r2SCAN predicts that ordered Ge₀.₅Si₀.₅O₂ in C222₁ (+1% biaxial strain in the (010) plane) has an average volume per atom of 15 Å^3/atom. PBEsol predicts that As₂Mn₃P₂W in Pm (+1.2% biaxial strain in the (001) plane) has an average volume per atom of 14 Å^3/atom. PBE predicts that ordered Mg₀.₅Zn₀.₅O in P-6m2 has an average volume per atom of 12 Å^3/atom. PET-OMAD-S (machine-learned potential) predicts that ordered Cd₀.₅Hg₀.₅Te in P3m1 has an average volume per atom of 34 Å^3/atom.